First-principles data

Calculations on the (10-14) facet of rhombohedral La2OS [R-3m, No. 166] with r2SCAN yield a workfunction of 1.50 eV. With r2SCAN, we obtain for Ni2TiIn [Fm-3m] a net magnetization of 0.00 μB/atom. With r2SCAN, we obtain for ZrCoSi [Pnma] a modulus of rigidity of 96 GPa and a Young modulus of 241 GPa. With r2SCAN, we obtain for Ba2Ge [Fm-3m] a bulk modulus B of 22 GPa. Calculations on tetragonal Mn4AlBi4 [I4/m, No. 87] (element: Li) with r2SCAN yield an average binding energy Eb of Li inserted into the lattice voids of 0.62 eV, a V_avg for Li intercalation of 0.62 V, a volume expansion upon Li insertion of 30.5 %, a number of Li atoms inserted per formula unit of 4 and an energy of the Li-filled structure relative to competing phases of 160 meV per atom. Calculations on Ta2CrFeC3 [Cm] with r2SCAN yield a net magnetization of 0.00 μB/atom. Calculations on orthorhombic Cu3VO4 (copper(I) vanadate) [C222, No. 21] with r2SCAN+U yield a V/N of 13.9 Å³ per atom. With r2SCAN, we obtain for the (110) facet of tetragonal B2AsP [I-42d, No. 122] a surface energy γ of 1.83 J m⁻². With r2SCANh, we obtain for orthorhombic Ca6MgCu5PbP5 [Amm2, No. 38] (ISPIN = 1) a formation energy of -0.85 eV atom⁻¹. Calculations on La2UO6 [Immm] with HSE06 yield a theoretical direct gap Eg^dir of 3.36 eV. With r2SCAN, we obtain for monoclinic Ba2LaYPd4 [Pm, No. 6] an elongation of the Wulff shape of 1.07, an equilibrium crystal shape (ECS) flatness of 1.31, a relative area of the most exposed facet family in the Wulff construction of 25 %, an average surface energy of the equilibrium crystal shape of 0.69 J m⁻², an E_form (5 nm NP) of -0.556 eV atom⁻¹ and a sphericity Ψ of the equilibrium particle shape of 0.92. Calculations on monoclinic BeSiB2N4 [Pc, No. 7] with HSE06 yield a net magnetization of 0.00 μB/atom.